| crystal | space group | case | theory | remark | surface energy γ [J/m2] |
|---|---|---|---|---|---|
| LuVO3 | Pnma | (001) surface, 7.7 Å film | DFT-PBEsol | - | 1.6 |
| BaY₂NiO₅ | Immm, orthorhombic | (100) surface plane, thickness t = 5.6 Å | DFT-PBEsol | not the ground state | 1.4 |
| CaPtAl | Pnma, orthorhombic | (100) surface plane, thickness t = 7.1 Å | PET-OMat-S (machine-learned potential) | - | 1.1 |
| CoCu₃Al₅ | I4̄m2, tetragonal | (100) surface plane, thickness t = 6.0 Å | DFT-HSE06 | doubtful: it includes the strain energy of another functional's geometry | 1.1 |
| RhCu5 | Cmmm | (100) surface, 5.5 Å film | HISS | doubtful: it includes the strain energy of another functional's geometry | 1.6 |
| RhSbO4 | P21/c | (010) surface, 6.9 Å film | DFT-HSE06 | - | 1.5 |
| ordered Cd₀.₆Zn₀.₄Se₀.₂Te₀.₈ | I4̄m2, tetragonal | (100) surface plane, thickness t = 8.8 Å | BEEF-vdW | doubtful: it includes the strain energy of another functional's geometry | 0.2 |
| Ba₂Ag₆As₅ | I4/mmm, tetragonal | (101) surface plane, thickness t = 4.5 Å | DFT-PBEsol | - | 0.6 |
| CaTi₂Ir₂ | I4/mmm, tetragonal | (100) surface plane, thickness t = 4.2 Å | BLYP | doubtful: it includes the strain energy of another functional's geometry | 1.5 |
| TiV₂C₂ | Immm, orthorhombic | (010) surface plane, thickness t = 4.0 Å | HISS | doubtful: it includes the strain energy of another functional's geometry | 2.5 |
| Pd₂Ni₃ | R3̄m, rhombohedral | (101̄1) surface plane, thickness t = 9.0 Å | vdW-DF2 | doubtful: it includes the strain energy of another functional's geometry | 1.1 |
| Ga2BP3 | P3m1 | (11-20) surface, 7.3 Å film | DFT-HSE06 | - | 0.6 |
| YBiSe | P4/nmm | (100) surface, 4.2 Å film | AM05 | doubtful: it includes the strain energy of another functional's geometry | 0.3 |
| PdAuSn₆Sb₂ | C2, monoclinic | (100) surface plane, thickness t = 5.8 Å | DFT-HSE06 | doubtful: it includes the strain energy of another functional's geometry | 0.3 |
| La₅Sn₂Ge | Pbam, orthorhombic | (010) surface plane, thickness t = 19.0 Å | DFT-r2SCAN | - | 0.9 |
| PtPd2Ag6 | C2/m | (100) surface, 16.9 Å film | PET-OMat-S (machine-learned potential) | - | 1.1 |